Simulation summary

Crystal, Space group, Theory, Volume [Å^3/atom]
Mg2Ir5AlB2, P4/mbm, r2SCAN, 12.9
Ge₃Ir₂S₃, "R3̄, no. 148", r2SCAN, 18.2
DyAu₂Al₂, "P4/nmm, no. 129", r2SCAN, 19.4
Zr6AgAu2, Fmmm, PBEsol, 20.5